| crystal | symmetry | system | theory | conduction band minimum below the vacuum level [eV] |
|---|---|---|---|---|
| MgO₂Zn | R3̄m | (112̄0) surface, 9.0 Å film | PBE0@PBE | 2.99 |